Calculated properties

r²SCAN+rVV10 shifted to the HSE06 gap gives Rb2ReBr5Cl in I4mm a n∞ of 1.96, an ion-clamped dielectric constant of 3.83, an index of refraction at 589 nm of 2.04, a birefringence in the long-wavelength limit of 0.045, a birefringence at 589 nm of 0.065 and a Vd of 12.
r²SCAN + spin-orbit coupling predicts that Na₂LuMoO₄(PO₄) in Ibca has a r2SCAN-calculated gap including spin-orbit effects of 4.48 eV.
r²SCAN+rVV10 predicts that Bi(NO3)(SeO3) in C2/c has a Se 4p electron count per atom (filled states) of 2.1, an occupied Se 4p band centre relative to the VBM of -4.73 eV, an O 2p electron count per atom (filled states) of 4.7 and an occupied O 2p band centre relative to the VBM of -2.99 eV.
HSE predicts that K₃AgCd₂Cl₉ in P3̄m1 has a calculated Eg of 0.00 eV.
r²SCAN+rVV10 gives ZrTi2Se6 in C2/m an absolute value of the nuclear quadrupole coupling constant of titanium of 11.7 MHz and a position of the highest-frequency peak in the titanium NQR spectrum of 2.49 MHz.
r²SCAN gives AuSnIrSe₃ in Cmcm a worst-axis resistivity scaling figure of merit ρ0 × λ of 55.0 ×10⁻¹⁶ Ω m².
r²SCAN predicts that V13Ga3 in Amm2 has a mean net atomic charge of V from Bader analysis of 0.24 e and a mean net atomic charge of Ga from Bader analysis of -1.06 e.
r²SCAN predicts that Y₂Au₄Zn₃Al in P4̄m2 has a calculated electronic band gap Eg with SOC included of 0.00 eV.
HSE predicts that K₂NpI₆ in R3̄ has a calculated direct band gap of 2.40 eV.
r²SCAN predicts that Ca2ZnAl2 in Immm has an average atomic basin volume of calcium from Bader analysis of 16.1 Å3, an average atomic basin volume of zinc from Bader analysis of 31.1 Å3 and an average atomic basin volume of aluminum from Bader analysis of 27.9 Å3.
r²SCAN gives Ca2BiPdO6 in P21/c an imaginary part of the dielectric constant due to interband transitions at 0.5 eV of 0.05, an imaginary part of the dielectric constant due to interband transitions at 0.75 eV of 0.48, an imaginary part of the dielectric constant due to interband transitions at 1 eV of 5.9, an imaginary part of the dielectric constant due to interband transitions at 1.25 eV of 7.3, an imaginary part of the dielectric constant due to interband transitions at 1.5 eV of 4.2 and an imaginary part of the dielectric constant due to interband transitions at 2 eV of 3.9.
r²SCAN+rVV10 shifted to the HSE06 gap gives K₂Mg₃SiAs₄ in C222 a n∞ of 2.65, an ion-clamped dielectric constant of 7.03, an index of refraction at 589 nm of 3.13, a birefringence in the long-wavelength limit of 0.094, a birefringence at 589 nm of 0.030 and a lowest photon energy with direct absorption coefficient α_dir ≥ 1 μm⁻¹ of 2.16 eV.
r²SCAN gives Y₄Pd₂O in P2₁/m an E_form of -1.40 eV/atom.
HSE predicts that CdO in P6₃/mmc has a calculated Eg of 1.09 eV. Measurements on CdO (Fm-3m) find an optical gap of 2.5 eV.
HSE gives C₁₃H₁₄N₂O₂ in P1̄ a calculated Eg of 4.40 eV.
r²SCAN predicts that Ca₂AuGa₃ in Fmmm has a Ca-3d N(EF) per eV per Ca atom of 0.34, an Au-5d N(EF) per eV per Au atom of 0.099, a Ga-4s N(EF) per eV per Ga atom of 0.019 and a Ga-4p N(EF) per eV per Ga atom of 0.49.